Computed values

1. Ba2SrCu3O6 (space group C2/m): HSE06 magnetization M 0.0 μB/atom